When tetragonal ordered Si₀.₅Ge₀.₅O₂ [I4₁md] (ε_[001] = -1%, uniaxial) is calculated with revPBE, the calculated energy gap is 3.00 eV. We ran DFT-LDA on trigonal BeCd₃S₂Se₂ [P3m1] (ε_biax = +1% in the (112̄0) plane) and found that its calculated energy gap is 0.59 eV.